Simulation summary

[hybrid DFT (HSE06)] Cu2 Li1 Se4 V1 (P-42m): calculated band gap Eg = 1.63 eV
[HSE06+D3(BJ)] Bi4 S1 Se3 Te2 (Pm): calculated band gap Eg = 1.21 eV